Calculated properties

bare β-Si3N4 (10-10) surface, reacted SiH4 (split into SiH3 (on N) and H (on Si)), areal coverage of 0.76 per square nanometer / r2SCAN on r2SCAN+rVV10 geometries (remark: other products may be lower) / ΔE_vac relative to the adsorbate-free surface: -0.34 eV
TaN (No. 189), Na diffusion via vacancies, occupying the Ta lattice site, associated with a missing Ta atom / optB86b-vdW on r2SCAN geometries (remark: not checked against measurements; may not be converged with the cell's size) / Eb(solute–vacancy), with Eb > 0 for attraction: -0.50 eV
rhombohedral LaAlO3 (R-3c), N on O's site next to N on O's site, charge 0, C1 symmetry, atom: the other of the defect's two N, with 1 N, 1 Al and 2 La as neighbours / r2SCAN meta-GGA / largest principal self-force constant with all other atoms frozen: 22.1 eV/Å² / on-site force constant along the intermediate principal axis (all other atoms fixed): 13.5 eV/Å² / smallest eigenvalue of the on-site force-constant matrix with all other atoms held fixed: 8.48 eV/Å²
Pd_Ta in a-Ru37Ta37N26, averaged over sites / r2SCAN meta-GGA (remark: not checked against measurements; a learned potential made the glass; only 2 sites gave a value; sites were chosen for an easy hop of the host's atom) / activation barrier for a jump into an adjacent vacant Ta site: 1.18 eV
Fe_Zr defect in a free-standing 1T-ZrS2 monolayer / HSE06 hybrid DFT (remark: such values missed their lab check) / transition level ε(−/2−) measured from the VBM: 1.80 eV / transition level ε(−/2−) measured down from the CBM: 0.26 eV / absolute (-1/-2) transition level (vacuum level = 0): -5.31 eV / transition level ε(+/−) measured from the VBM: 0.61 eV / transition level ε(+/−) measured down from the CBM: 1.45 eV / absolute (+1/-1) transition level (vacuum level = 0): -6.50 eV
one Cr atom on free-standing pristine monolayer h-BN, at 2% biaxial tension / RPBE on r2SCAN+rVV10 geometries (remark: the same calculation in r2SCAN+rVV10 missed its lab check) / −ΔE_ads at the most stable site, relative to the free atom: -0.12 eV / ETS − E_free atom for penetration through the sheet: 5.66 eV
amorphous SiO2 with a surface OH density of 4.1 nm⁻², band of the symmetric C-H stretch of CH3 bonded to C (mixed with the antisymmetric C-H stretch of CH2 bonded to C and N; one mode per cell) at the reacting site after the step (O)2Hf(NEtMe)2* + H2O → (O)2Hf(NEtMe)(OH)* + HNEtMe (earlier: Hf(NEtMe)4 binds at O-H and loses NEtMe as HNEtMe, then the grafted group loses NEtMe as HNEtMe to another O-H), 1.5 nm² surface cell / rev-vdW-DF2 (remark: such values missed their lab check in r2SCAN+rVV10; one small patch, and a learned potential made the glass; the product may have lower forms) / wave number (harmonic): 2942 cm-1
the reaction WCl5(g) + 5/2 chd(g) → W(s) + 5/2 C6H6(g) + 5 HCl(g), chd: 1,3-cyclohexadiene / RPBE//rev-vdW-DF2 (remark: this method missed its lab check, putting depositions too far uphill) / electronic contribution to the reaction energy: -0.12 eV / ΔG at 200 °C with each gas at 1 bar: -2.96 eV / ΔG at 300 °C with each gas at 1 bar: -3.45 eV / ΔG at 400 °C with each gas at 1 bar: -3.95 eV
CdTe, Cr replacing Cd (Cr_Cd) / DD-RSH-CAM (remark: may be too deep; this method missed its lab check on levels) / ZPL energy for hole capture by the -1 charge state: 1.77 eV / lattice relaxation energy for hole capture by the -1 charge state: 0.16 eV / mean phonon energy ħω for hole capture at q = -1: 17 meV / lower bound on the Huang–Rhys factor S for hole capture in charge state -1: 9.3 / classical barrier ΔEb for non-radiative hole capture in the -1 charge state: 4.06 eV / peak emission energy Eem for hole capture at charge -1 (if radiative): 1.61 eV
bixbyite In2O3, Hf–F complex (Hf_In–F_i), q = +1, S = 1/2, 6-fold coordinated In site with a mean O–In distance of 2.19 Å, approximate C1 symmetry / HSE06 hybrid DFT (remark: a lower, rearranged state exists) / net unpaired spin on all fluorine atoms combined: 0.07 electrons / net unpaired spin on all hafnium atoms combined: -0.01 electrons / net unpaired spin on all indium atoms combined: -0.01 electrons / net unpaired spin on all oxygen atoms combined: 0.96 electrons
pristine (100) face of TiN, ordered monolayer of the sulfonic acid C6H6O3S (R-SO3H → RSO3* + ½ H2, R = phenyl), 3.74 molecules per square nanometre, with 1 in the computational cell / BEEF-vdW on rev-vdW-DF2 geometries (remark: not checked against measurements) / grafting energy per molecule from the vapour onto the ungrafted surface (favourable when negative): -2.49 eV / work function of the surface without the monolayer: 3.15 eV
amorphous Si2N2O terminated with 1.7 NH2, 3.4 OH and 3.4 NH per nm², O atom (bonded to H and C; donating an H bond to O) of intact adsorbed hexafluoroacetylacetone (enol), areal coverage of 0.85 per square nanometer / r2SCAN+rVV10 (remark: one small patch, and a learned potential made the glass; the surface is metastable, as it has a lower form; at best metastable, as a reacted form is lower) / r(O-H): 0.98 Å / r(O-C): 1.38 Å / hydrogen-bond distance from the donated H to the O acceptor: 1.75 Å / vertical distance above the highest heavy atom of the adsorbate-free surface: -0.2 Å
the 180° domain wall on (110) in polar orthorhombic (Pca21) Hf0.75Zr0.25O2, with the tetragonal pattern reversed and the polar layers in register, cations ordered with one Zr in each 12-atom cell / DFT (PBEsol) (remark: not checked against measurements) / wall energy: 169.6 mJ/m² / polarisation change across the domain wall, with oxygen crossing the cation plane: 134.7 μC/cm²
GaP (F-43m) with Se on 3.12% of the P sites (7.7×10²⁰ cm⁻³), periodic array of neutral dopants, at the undoped r2SCAN lattice / r2SCAN meta-GGA (remark: not checked against measurements; rough, as the carriers share unlike valleys) / mean stress-free linear lattice strain: 0.139 % / fractional lattice constant change divided by dopant number density: 1.80 Å^3 / computed shift in band-gap energy when only the dopants' lattice strain is included: 0.007 eV
bare C54-TiSi2(001), C atom (in CF; bonded to F, and to 2 Si and 2 Ti of the surface) of reacted CF2 (split into CF (on Si and Ti) and F (on Ti)), coverage 0.64 per nm² / PBEsol ΔSCF on r2SCAN+rVV10 geometries (remark: not checked against measurements; the thin slab distorts; the surface is metastable, as it has a lower form; other products may be lower) / work-function-corrected C 1s binding energy shift vs. C with 2 bonded F neighbours in CF2 vapour (Φ of the adsorbate-free surface added): -9.33 eV
γ-InSe (No. 160), interstitial Ag atom (Ag_i), μi = μi(pure element) for every species / HSE06 hybrid DFT (remark: a lower state may be missing; not checked against measurements) / defect formation energy at mid-gap: 0.73 eV / energetically most favorable charge state, Fermi level halfway between VBM and CBM: 1 e / defect formation energy ΔHD,q (q = +1, EF = EV): 0.16 eV
Rh (No. 225), C_i-N_i defect pair, 108-site cell, pair separation 4.67 Å, no common host neighbours, C with 6 and N with 6 Rh neighbours / RPBE on rescaled r2SCAN geometries (remark: not checked against measurements) / pair binding energy (positive when binding is favorable): -0.017 eV
reaction Hf(MeCp)2(NH2)* → Hf(MeCp)2(NH)* + H* on Hf/N-terminated HfN(100) / harmonic transition-state theory on rev-vdW-DF2 (remark: this method missed its lab check on barriers) / log10 of the forward rate coefficient in s⁻¹ at 200 °C: 1.1 / log10 of the forward rate coefficient in s⁻¹ at 300 °C: 3.2 / log10 of the forward rate coefficient in s⁻¹ at 400 °C: 4.7
amorphous ternary oxide containing gallium and zinc in a mole ratio of 1 to 2, O atom (bonded to 1 Ga and 2 Zn; 2.56 Å from the defect) at an O vacancy holding one H (charge +1; as H on metal; the missing O was bonded to 1 Ga and 3 Zn; nearest metals Ga at 1.7 Å, Zn at 2.2 Å, Zn at 2.3 Å, Zn at 2.6 Å and Zn at 3.4 Å) / r2SCAN meta-GGA (remark: such values missed their lab check; a learned potential made the glass) / ¹⁷O quadrupole coupling C_Q (eQV_zz/h): 4.22 MHz / η (EFG): 0.62
rutile GeO2 (No. 136), Zn replacing Ge (Zn_Ge), charge 0, spin 1, about Cs symmetry, nucleus: Zn with 6 O at 1.94 to 2.09 Å, part of the defect, 2.09 Å from the atom with the most spin / HSE06 hybrid DFT (remark: the isotropic part lacks core polarization) / isotropic part of the zinc-67 hyperfine coupling: -32.5 MHz / ⁶⁷Zn anisotropic hyperfine constant b (A∥ = a + 2b): 10.8 MHz
GaSb, Ga-site vacancy (V_Ga), spin-polarized, total moment 1 μB at charge state -2 and 0 μB at charge state -3 / DD-r2SCAN (remark: depends on the cell's size; such values missed their lab check) / spectral width of the emission at T = 0 K (e⁻ capture, initial q = -2): 0.07 eV / 0 K emission peak width (FWHM) for capture of a VBM hole by the -3 charge state: 0.05 eV
reaction AlCpI2* → AlCpI* + I* on Al-terminated NiAl(100) / rev-vdW-DF2 / length of the breaking Al-I bond in the transition state: 3.68 Å / transition-state imaginary-mode wavenumber with immobile slab atoms, sign dropped: 18 cm-1 / Bader charge on the adsorbate in the transition state (net): -3.19 e / ZPE correction to the forward barrier: -0.01 eV
gas-phase reaction SiH2(CH3)(N(CH3)2) + SiH4 → SiH3N(CH3)2 + SiH3CH3 / transition-state theory with Eckart tunneling on ωB97M-V//ωB97X-D3(BJ) (remark: not checked against measurements) / base-10 logarithm of the high-pressure-limit probability of reaction per collision at 100 °C: -42.0 / base-10 logarithm of the high-pressure-limit probability of reaction per collision at 200 °C: -34.2 / base-10 logarithm of the high-pressure-limit probability of reaction per collision at 300 °C: -29.1 / base-10 logarithm of the high-pressure-limit probability of reaction per collision at 400 °C: -25.5
the reaction CH3CHC* → CH2CHC* + H* on Si/Ti-terminated Ti5Si3(0001) / r2SCAN+rVV10//rev-vdW-DF2 (remark: the same calculation in rev-vdW-DF2 missed its lab check; run without spin, with rev-vdW-DF2's change with spin added; the program warned about an electronic state; the barrier may be too low, as DFT didn't follow the whole path) / forward barrier Ea,fwd, referenced to the adsorbed reactant: 0.69 eV
amorphous HfO2 surface with F at an areal density of 6.7 atoms/nm², C atom (bonded to H, 2 C and Ru; one of 7 alike) of intact adsorbed Ru(EtCp)2, areal coverage of 0.84 per square nanometer / HSE06 ΔSCF on r2SCAN+rVV10 geometries (remark: not checked against measurements; one small patch, and a learned potential made the glass; the surface is metastable, as it has a lower form) / core-level C 1s binding-energy shift (relative to C bonded to H, 2 C and Ru in gaseous Ru(EtCp)2, a mean over 7 such atoms): 0.24 eV
wurtzite AlN with Li on 2.08% of the cation sites and Si on 4.17% of the cation sites, stress-free, one quasi-random Al45Si2LiN48 cell, uniform polarization reversal through the layered hexagonal structure / r2SCAN+rVV10 (remark: not checked against measurements) / switching barrier Eb: 222.9 meV per formula unit / total energy change on polarization reversal with the dopant configuration frozen: -0.4 meV per formula unit / c-axis spontaneous polarization, half the polarization change on switching: 135.3 μC/cm²
amorphous ternary oxide containing indium and gallium in a mole ratio of 2 to 1, O atom (neighbours Ga at 1.92 Å (which has 4 O), Ga at 2.02 Å (4 O), In at 2.32 Å (6 O), In at 2.41 Å (7 O); 2.63 Å from the defect) at an O vacancy with one H 4.4 Å away (charge +1; as H on metal; the missing O was bonded to 1 In and 2 Ga; the metals nearest to the vacant site are Ga at 2.1 Å, Ga at 2.5 Å, In at 2.7 Å, In at 3.1 Å and Ga at 3.2 Å) / HSE06 ΔSCF on r2SCAN geometries (remark: not checked against measurements; a learned potential made the glass; without the cell's charged background, about 0.2 eV higher per unit of positive charge) / ΔBE(O 1s) relative to the O mean in the defect-free film: 0.14 eV
rutile TiO2 (No. 136), Ag replacing Ti (Ag_Ti), charge 0, spin 1/2, about D2h symmetry, nucleus: Ag with 6 O at 2.00 to 2.09 Å, part of the defect and with the most spin / PBEsol on HSE06 geometries (remark: this charge is never the stable one) / site spin magnetisation (Voronoi-cell integration): 0.338 electrons
Sb2Te3, lattice Te atom given an initial recoil energy, tetradymite structure, PKA bonded to 3 Sb, 140-atom supercell at 0 K, r2SCAN+rVV10 lattice constants, recoil direction [-1 0.34 0.66 -0.45], 100° off the nearest bond direction, impact parameter 1.7 Å to the Te atom 3.5 Å ahead, single trajectory at a PKA energy of 17.2 eV / HSE06 on r2SCAN geometries (remark: not checked against measurements) / stored energy of the relaxed damage: 2.53 eV
AlN(10-10) with OH and H coadsorbed one per site on all first-layer Al and N atoms respectively, band of the rock of CH3 bonded to N (the highest in wavenumber of 3 such; 3 modes per cell) at the reacting site after the step O-H* + Hf(NMe2)4 → O-Hf(NMe2)3* + HNMe2, 0.9 nm² surface cell / r2SCAN+rVV10 (remark: noisy force constants; the product may have lower forms) / harmonic wavenumber of the lowest mode in the band: 1265 cm-1 / harmonic wavenumber of the highest mode in the band: 1276 cm-1
MgZnO2 (No. 26), Pt replacing Mg (Pt_Mg), ordered alloy, chemical potentials referenced to the elemental phases / rev-vdW-DF2 with HSE06 band edges (remark: not checked against measurements) / defect formation energy at mid-gap: 7.68 eV / energetically most favorable charge state, Fermi level halfway between VBM and CBM: 1 e
monoclinic ZrO2 (No. 14), Zn replacing Zr (Zn_Zr), spin-polarized, total moment 0 μB at charge state 0 and 1 μB at charge state -1 / HSE06 hybrid DFT (remark: one charge is never the lowest (negative U); one vibration describes it poorly; from an extrapolated curve; such barriers missed their lab check, and real ones can be far lower) / classical barrier to electron trapping by the defect in charge state 0, from configuration-coordinate curves: 0.03 eV / Marcus barrier height for electron trapping at the defect with charge 0: 0.00 eV